According to r2SCAN+rVV10, SrMgBiF (P4/nmm) has an energy above hull (E_hull) of 14 meV/atom, a crystal binding energy relative to isolated atoms of 3.86 eV per atom, a crystallographic density Dx of 5.88 g/cm^3 and a formation energy per atom including spin-orbit coupling of -2.045 eV per atom.

At the DFT-HSE06 level, ErAuO3 (P21/m) (remark: 4f levels left out) shows a computed band gap of 2.6 eV.

According to r2SCAN+rVV10, Na2LiScBr6 (R3) has a me* of 10.00 m₀.

According to DFT-r2SCAN, CsPaTeO6 (Imma) has a computed smallest direct gap of 2.81 eV and a computed energy gap including spin-orbit interaction of 2.71 eV.

According to DFT-r2SCAN, Rh3In2Ga (Cmmm) has a Rh–Ga nearest-neighbor distance of 2.60 angstrom and a Rh–In nearest-neighbor distance of 2.68 angstrom.

According to DFT-r2SCAN, Ag3Zn (I4/mmm) has a 4d-projected electron count per Ag site in the occupied bands of 9.9, a barycentre of the filled part of the Ag 4d band referenced to the Fermi energy of -5.04 eV, a 3d-projected electron count per Zn site in the occupied bands of 10 and a barycentre of the filled part of the Zn 3d band referenced to the Fermi energy of -7.71 eV.

According to DFT-r2SCAN, AgBi2SbO6 (R3) has a mean atoms-in-molecules (AIM) basin volume for Ag of 18.7 Å^3, a mean atoms-in-molecules (AIM) basin volume for Bi of 18.7 Å^3, a mean atoms-in-molecules (AIM) basin volume for Sb of 9.5 Å^3 and a mean atoms-in-molecules (AIM) basin volume for O of 13.6 Å^3.

At the DFT-r2SCAN level, Ca6Au2N3Cl (P-3m1) shows a VB1–VB2 splitting of 0.00 eV.

According to DFT-r2SCAN, NaIn(AsO4)F (C2/c) has a VB1–VB2 splitting of 0.02 eV.

At the DFT-r2SCAN level, La14ScAl (P4/mmm) shows a Vzz(Sc) of -0.51 ×10²¹ V/m², a ηQ(Sc) of 0.00, a size of the Sc NMR quadrupolar coupling CQ of 2.69 MHz, a highest Sc NQR frequency of 0.577 MHz and a Vzz(Al) of -0.01 ×10²¹ V/m².

According to DFT-r2SCAN, alpha-bismuth octaborate has a ratio of bulk modulus to shear modulus of 1.35, a longitudinal sound velocity vL of 3.73 km/s, a shear-wave speed cs of 2.28 km/s, a mean sound speed of 2.52 km/s, a characteristic Debye temperature Θ of 327 K and a κL,min of 0.88 W/(m·K).

At the DFT-r2SCAN level, Ca5Pd2Ag (I4/mcm) shows a number of interstitial electrons per formula unit of 0.07.